Crystal & Symmetry & System & Method & Length of the most stretched Cu–Cu bond at 0% tensile strain [Å] & Length of the most stretched Cu–Cu bond at 1% tensile strain [Å] & Length of the most stretched Cu–Cu bond at 2.5% tensile strain [Å] & Length of the most stretched Cu–Cu bond at 5% tensile strain [Å] & Length of the most stretched Cu–Cu bond at 7.5% tensile strain [Å] \\
\hline
Cu & Fm$\bar{3}$m & under a constant hydrostatic pressure of 4 GPa, in tension along [100], other stresses relaxed, stress and strain counted from the hydrostatic state & DFT (r2SCAN) & 2.507 & 2.515 & 2.527 & 2.548 & 2.572 \\